Simulation summary

When TiV$_{2}$Fe (Immm, No. 71) is calculated with MACE-MPA-0 (machine-learned potential), the K$_{0}$ is 170 GPa.
We ran EAM (force field) on FePt$_{3}$Ni$_{8}$ (P2/m, No. 10) (-1.5% (100) biaxial strain) and found that its mean atomic volume is 11 Å^3/atom.
We ran r2SCAN on MgZn3O4 (Pmc21) (+4.5% shear strain between [010] and [001]) and found that its electron effective mass m* is 0.25 m_0.
When Pt$_{6}$GeSi$_{2}$ (Cmcm, No. 63) is calculated with AM05, the density of states within about 0.4 eV of the Fermi energy is 0.275 states/eV per atom.
When Ga$_{2}$GeO$_{5}$ (C2/c, No. 15) is calculated with PBEsol, the electron effective mass m* is 0.25 m_0.
When Ta$_{2}$CrTe$_{6}$ (C2/m, No. 12) is calculated with PBEsol+DMFT, the largest persistent d-electron local moment in the paramagnet is 3.331 μB and the maximum instantaneous local moment of a d shell is 3.551 μB.
We ran PET-OMAD-S (machine-learned potential) on B$_{5}$Al$_{2}$As$_{3}$Sb$_{4}$ (R3m, No. 160) and found that its elastic constant C$_{44}$ is 43.34 GPa, its VRH Poisson's ratio is 0.286, its empirical Vickers hardness estimate is 6.236 GPa, its polycrystalline longitudinal sound velocity is 5.107 km/s, its aggregate shear-wave velocity V$_{S}$ is 2.795 km/s and its θ$_{D}$ from elastic constants is 351.5 K.
We ran AM05 on UPt2Si2 (P4/nmm) and found that its density of states within about 0.2 eV of the Fermi energy is 1.888 states/eV per atom, its spin polarisation in the vicinity of the Fermi level is 77.88 % and its maximum spin magnetic moment on a single atom is 1.874 μB. Measurements on it find an ordered moment of 1.67 μB (for U).